Calculated properties

When InSc6N7 (Immm, No. 71) is calculated with LDA, the lattice constant a is 3.162 Å, the lattice constant b is 4.462 Å, the lattice constant c is 22.06 Å, the density is 5.149 g/cm³, the mean distance to the nearest neighbour is 2.206 Å and the shortest distance from N to its first shell of neighbours is 2.178 Å.

We ran PBEsol on ordered Ga0.5Al1.5O3 (R-3, No. 148) (-1% biaxial strain in the (0001) plane) and found that its lowest optical phonon at the zone centre (negative if imaginary) is 213.9 cm⁻¹, its mean electronic relative permittivity is 3.351, its long-wavelength refractive index (mean over directions) is 1.831 and its birefringence (extraordinary less ordinary index) is 0.029.

We ran GFN1-xTB (tight binding) on Sn2Si3Ge5 (I-4m2) (-2.4% biaxial strain in the (001) plane) and found that its energy relative to the unstrained cell is 8.837 meV/atom and its mean in-plane stress, positive in tension is -2.423 GPa.

We ran PBEsol on TlMg2Sr (P4/mmm, No. 123) and found that its density of states within about 0.2 eV of the Fermi level is 0.544 states/eV per atom and its mean Fermi velocity is 6.395 10⁵ m/s.

We ran r2SCAN on LiH2OCl (Cmcm, No. 63) (remark: doubtful) and found that its hole mass (harmonic mean over directions) is 1.623 m_e.

When ordered AlP0.5As0.5 (P-4m2, No. 115) is calculated with PBEsol, the volume is 21.6 Å³ per atom.

When CrNb3S6 (P6322) is calculated with PBE, the density of states within about 0.4 eV of the Fermi level is 0.234 states/eV per atom, the spin polarisation near the Fermi level is 64.30 % and the largest spin moment on one atom is 2.835 μB.

When Ba2F2ClI (P4mm, No. 99) (+0.5% uniaxial strain along [110]) is calculated with PET-OMat-S (machine-learned potential), the volume is 28.7 Å³ per atom.

We ran PBE0 on ordered Sc0.8In0.2N (R-3m, No. 166) and found that its computed smallest direct gap is 3.269 eV.

We ran LDA on PbSiGe2 (P-4m2) and found that its lowest optical phonon at the zone centre (negative if imaginary) is 60.47 cm⁻¹.

We ran PET-OMAD-S (machine-learned potential) on ZrVW (Imma) (+2.4% biaxial strain in the (010) plane) and found that its energy relative to the unstrained cell is 10.64 meV/atom and its mean in-plane stress, positive in tension is 4.073 GPa.

We ran rVV10 on ordered WS0.5Se1.5 (P3m1, No. 156) and found that its computed smallest direct gap is 1.168 eV.

We ran PBEsol on OsNbO4 (Cmmm, No. 65) (+2% uniaxial strain along [100]) and found that its density of states within about 0.2 eV of the Fermi level is 0.490 states/eV per atom.

When Nb2CN (Pmmn, No. 59) (+2% uniaxial strain along [001], other dimensions held) is calculated with PBEsol, the density of states within about 0.2 eV of the Fermi level is 0.421 states/eV per atom, the energy relative to the unstrained cell is 6.484 meV/atom and the uniaxial stress, positive in tension is 9.854 GPa.

We ran HSE06 on Mn2PCl (P-6m2) and found that its net magnetic moment is 0.00 μB per atom.

When Zn6Hg2S7Se (P3m1, No. 156) (-2% biaxial strain in the (11-20) plane) is calculated with SevenNet-0 (machine-learned potential), the energy relative to the unstrained cell is 5.454 meV/atom and the mean in-plane stress, positive in tension is -1.943 GPa.

We ran PBEsol on ordered In0.5Ga0.5N (P3m1, No. 156) and found that its volume is 13.4 Å³ per atom.

When ZrWS4 (P-3m1, No. 164) is calculated with PBE (remark: doubtful: it includes the strain energy of another functional's geometry), the formation energy is -1.04 eV per atom.

When CdSiO3 (C2/c, No. 15) (at 2 GPa) is calculated with MACE-MPA-0 (machine-learned potential), the enthalpy relative to the Pmn21 structure is -216.0 meV/atom.

When Hf3W2Si3 (P63/mcm) is calculated with MACE-MPA-0 (machine-learned potential), the bulk modulus is 198 GPa.

When MoAlN2 (P-3m1, No. 164) is calculated with revPBE, the bulk modulus is 277 GPa.

We ran PBE on MnP-type NiSi and found that its density of states within about 0.2 eV of the Fermi level is 0.280 states/eV per atom.

When V2CoSe4 (C2/m, No. 12) (-1% uniaxial strain along [100]) is calculated with PET-OMAD-S (machine-learned potential), the energy relative to the unstrained cell is 0.813 meV/atom and the uniaxial stress, positive in tension is -1.652 GPa.

When Cd2BeS2Se (P3m1) is calculated with PBE, the lowest optical phonon at the zone centre (negative if imaginary) is 32.44 cm⁻¹.

When SnHfSr2O6 (P4/mmm, No. 123) (started as P4mm) is calculated with PBEsol, the density is 6.950 g/cm³, the mean distance to the nearest neighbour is 2.202 Å, the lattice constant a is 4.090 Å, the lattice constant c is 8.121 Å and the shortest distance from Sn to another atom is 2.022 Å.

When cubic TiCaO3 is calculated with LDA, the computed band gap is 1.88 eV. Measurements on TiCaO3 (Pnma) find a band gap of 3.62 eV.

We ran PET-MAD-S 1.6 (machine-learned potential) on α-Ta2C (+2.4% biaxial strain in the (0001) plane, other dimensions held) and found that its lowest optical phonon at the zone centre (negative if imaginary) is 99.98 cm⁻¹.

When SnMn3 (P63/mmc, No. 194) is calculated with MACE-MPA-0 (machine-learned potential), the volume is 13.9 Å³ per atom.

We ran RPBE on KTlI2 (P-3m1) and found that its hole mass (harmonic mean over directions) is 1.727 m_e, its shear modulus (Hill average) is 4.71 GPa, its Young's modulus (Hill average) is 12.32 GPa, its elastic constant C11 is 15.24 GPa and its elastic constant C12 is 8.49 GPa.

When Zn3Pb3TeS2Se3 (P31m, No. 157) (on the lattice of Hg3Zn3TeS2Se3) is calculated with PBE, the mean distance to the nearest neighbour is 2.464 Å and the mean distance from the Pb site to its 4 nearest neighbours is 2.833 Å.

We ran PBE on VMoC2 (Pmma, No. 51) (+1% biaxial strain in the (010) plane) and found that its volume is 10.1 Å³ per atom.

We ran PET-OMat-S (machine-learned potential) on an ultrathin sheet of CrS2 (remark: without LO-TO splitting) and found that its highest zone-center phonon frequency is 504 cm⁻¹.